We ran r2SCAN+SOC on Ga5N2P2Sb in R3m (remark: doubtful: it includes the strain energy of another functional's geometry) and found that its formation energy per atom is -0.13 eV/atom. When Ni5Ga2Si (100) in I4/mmm (3.6 Å film) is calculated with r2SCAN, the theoretical band gap is 0.00 eV.